First-principles data

Formula & System & Method & Remark & Result \\
\hline
gaseous Fe(OH)⁺ & cation of: hydroxoiron & ωB97M-V//ωB97X-D3(BJ) & - & ground-state multiplicity 5 \\
gaseous Ni(EtCp)2 & name: bis(ethylcyclopentadienyl)nickel & ωB97M-V//ωB97X-D3(BJ) & - & ground-state multiplicity 3 \\
gaseous RhCp2 & name: bis(cyclopentadienyl)rhodium & ωB97M-V//ωB97X-D3(BJ) & - & ground-state multiplicity 2 \\
gaseous Co(OAc) & name: (acetato)cobalt & ωB97M-V//ωB97X-D3(BJ) & - & ground-state multiplicity 3 \\
gaseous Ga(CH2)(CH3)2 & - & ωB97M-V//ωB97X-D3(BJ) & - & ground-state multiplicity 2 \\
gaseous MoBr(CO)4⁺ & cation of: bromotetracarbonylmolybdenum & ωB97M-V//ωB97X-D3(BJ) & a ground state's spin is unsure & ground-state multiplicity 1 \\
gaseous Cu(dmap)2⁻ & rearranged, anion of: bis(1-dimethylamino-2-propoxo)copper & ωB97M-V//ωB97X-D3(BJ) & - & ground-state multiplicity 1 \\
gaseous Ru(allyl)I(CO) & name: (allyl)(carbonyl)iodoruthenium & ωB97M-V//ωB97X-D3(BJ) & - & ground-state multiplicity 1 \\
gaseous SnCl & - & ωB97M-V//PBE0-D3(BJ) & spin-orbit coupling is treated only roughly & spin multiplicity of the ground state 2 \\
gaseous CoCp2⁻ & anion of: bis(cyclopentadienyl)cobalt & ωB97M-V//ωB97X-D3(BJ) & - & ground-state multiplicity 3 \\
gaseous MoBr2(CO)⁺ & cation of: dibromo(carbonyl)molybdenum & ωB97M-V//ωB97X-D3(BJ) & - & ground-state multiplicity 4 \\
gaseous TiHCl2⁺ & cation of: dichlorohydridotitanium & ωB97M-V//ωB97X-D3(BJ) & a ground state's spin is unsure & ground-state multiplicity 1 \\
gaseous RuO2F & name: fluorodioxoruthenium & ωB97M-V//ωB97X-D3(BJ) & - & ground-state multiplicity 2 \\
gaseous HfCl & - & ωB97M-V//PBE0-D3(BJ) & spin-orbit coupling is treated only roughly & spin multiplicity of the ground state 2 \\
gaseous InO⁺ & in loosely held pieces, cation of: indium monoxide & ωB97M-V//ωB97X-D3(BJ) & - & ground-state multiplicity 3 \\
gaseous Ru(CH2CHCH2)2(cod) & cod: 1,5-cyclooctadiene & ωB97M-V//PBE0-D3(BJ) & - & spin multiplicity of the ground state 1 \\
gaseous TeI⁺ & cation of: tellurium monoiodide & ωB97M-V//ωB97X-D3(BJ) & - & ground-state multiplicity 3 \\
gaseous Nb(NtBu)Br⁻ & anion of: bromo(tert-butylimido)niobium & ωB97M-V//ωB97X-D3(BJ) & - & ground-state multiplicity 4 \\
gaseous AuMe3(CNMe) & CNMe: methyl isocyanide & ωB97M-V//PBE0-D3(BJ) & - & spin multiplicity of the ground state 1 \\
gaseous MoF4Cl⁺ & cation of: chlorotetrafluoromolybdenum & ωB97M-V//ωB97X-D3(BJ) & - & ground-state multiplicity 1 \\
gaseous TiHF⁺ & cation of: fluorohydridotitanium & ωB97M-V//ωB97X-D3(BJ) & - & ground-state multiplicity 2 \\
gaseous NbI3 & - & ωB97M-V//PBE0-D3(BJ) & - & spin multiplicity of the ground state 3 \\
gaseous Ru(O)H⁻ & anion of: hydridooxoruthenium & ωB97M-V//ωB97X-D3(BJ) & a ground state's spin is unsure & ground-state multiplicity 3 \\
gaseous Cu(PMe3)⁻ & in loosely held pieces, anion of: (trimethylphosphine)copper & ωB97M-V//ωB97X-D3(BJ) & - & ground-state multiplicity 1 \\